Computed values

Pd5In2Ge (Pbam) by r²SCAN -> average interband dielectric loss factor ε″ over the 800–2500 nm band 46
Ca3CuAu (C2/m) by r²SCAN -> free-carrier plasma frequency 3.19 eV, root-mean-square Fermi velocity 3.87 ×10⁵ m/s, electrical resistivity times electron MFP 21.1 ×10⁻¹⁶ Ω m², minimum unscreened plasma frequency 2.87 eV, largest principal plasma frequency 3.39 eV, ρλ along the most favorable axis 18.5 ×10⁻¹⁶ Ω m²
ScAu8Zn4 (I4/mmm) by r²SCAN (remark: metallic, and in good metals electrons carry most of the heat) -> Pugh's ductility index (B/G) 3.91, longitudinal acoustic velocity 3.15 km/s, shear wave velocity 1.38 km/s, average sound velocity 1.55 km/s, Debye temperature 179 K, minimum lattice contribution to the thermal conductivity 0.49 W m-1 K-1
Sc4AuC2S (P-6m2) by r²SCAN -> electric field gradient Vzz at C 0.56 ×10²¹ V/m², C quadrupolar asymmetry parameter ηQ 0.00, electric field gradient Vzz at S 2.21 ×10²¹ V/m², S quadrupolar asymmetry parameter ηQ 0.00, S NQCC (absolute value) 3.70 MHz, highest ν_NQR(S) 1.85 MHz